DFT results

compound	space group	case	method	remark	result
scandium trialuminide (Al$_3$Sc)	Pm$\bar{3}$m	L12 phase, under P = 8 GPa, tensile loading along [111], remaining stress components relaxed, stress and strain referred to the hydrostatically compressed state	r²SCAN	-	smallest aluminum–aluminum separation at maximum stress between atoms that were neighbours at zero strain 2.76 Å; longest Al–Al bond length at peak stress (bonds as defined in the unstrained crystal) 3.34 Å; d$_{min}$(Al–Sc) at peak stress (neighbor pairs of the unstrained lattice) 2.76 Å; largest separation of initially neighbouring aluminum and scandium atoms at the highest stress reached 3.34 Å
monolayer of SnS-type SiGeSe$_2$ whose upper sublayer holds Si and Se and whose lower sublayer holds Ge and Se	-	with the ferroelectric distortion removed, ferroelectric-phase lattice kept	HSE06 on r2SCAN+rVV10 geometries	not checked against measurements	energy relative to the polar phase 896.77 meV per 4-atom cell
GaN(10-10), with one F on each top Ga and one H on each top N	-	Cl atom (in Cl4Hf; bonded to Hf; accepting an H bond from N; one of 3 alike) of reacted HfCl4 (turned into Cl4FHf (with F from the slab, on F and Ga)), coverage 1.01 per nm²	r2SCAN on r2SCAN+rVV10 geometries	other products may be lower	net Bader charge of the chlorine atom in the ground state -0.65 e; Q$_{Bader}$ of Cl (final state, incl. core-hole charge) 0.07 e; Bader electrons gained by the adsorbate upon core-hole creation (overestimates the charge transfer) 0.15; max–min spread in initial-state Cl 2p3/2 chemical shifts among like atoms 0.15 eV
titanium monoaluminide (TiAl)	P4/mmm	unsupported nanowire of diameter 1.27 nm with its axis along [001], made, hkl referred to the four-atom cell, 32 atoms/period (Al$_{16}$Ti$_{16}$)	PBEsol on rescaled r2SCAN geometries	-	g(E$_F$), electronic density of states per atom at the Fermi level 1.08 states/(eV atom)